DFT results

[hybrid DFT (HSE06)] TiNbPd4 (Pmmm): computed band gap = 0.00 eV
[DFT (LDA)] CsRb2P (Fm-3m), on the lattice of CsRb2As: computed band gap = 0.39 eV
[DFT (r2SCAN)] MgZn2S3 (P3m1), -0.5% biaxial strain in the (0001) plane: computed band gap = 2.94 eV
[HSE06+D3(BJ)] Hf2Se3Te3Ti (P3m1, #156), +3% axial strain in the [11-20] direction: computed band gap = 0.00 eV
[sX-LDA] CuHf2Mo (Fm-3m, #225): computed band gap = 0.00 eV
[DFT (r2SCAN)] V3Al (Pm-3n), +1.5% uniaxial strain along [110]: computed band gap = 0.00 eV [lab value: unstrained V3Al (A15, Pm-3n): band gap = 0 eV (a metal, no gap)]
[PBE0+SOC] CaB2HfO6 (R-3c), -2.4% biaxial strain in the (0001) plane: computed band gap = 7.70 eV
[DFT-PBEsol] ordered AlP0.2Sb0.8 (R3m, #160): computed band gap = 0.29 eV
[hybrid DFT (HSE06)] Na2HgSiS4 (I-42m), -3% uniaxial strain along [110]: computed band gap = 2.35 eV
[r²SCAN0] InO6SbTe (P312, #149): computed band gap = 2.92 eV
[hybrid DFT (HSE06)] Cu3VS3Se (R3m): computed band gap = 1.94 eV
[rev-vdW-DF2] Al4Pd2Zn (Cmmm, #65): computed band gap = 0.00 eV
[OFR2] HgSeTe2Zn2 (Imm2, #44): computed band gap = 0.50 eV
[mBJ] MgSe (R3m), +0.8% uniaxial strain along [1-100]: computed band gap = 4.03 eV [lab value: unstrained MgSe (zinc blende, F-43m): band gap = 4.05 eV (300 K)]
[M06-SX] AgCsPo (P4/nmm, #129): computed band gap = 0.86 eV
[HISS] BiH2Sr2 (I4/mmm, #139): computed band gap = 0.00 eV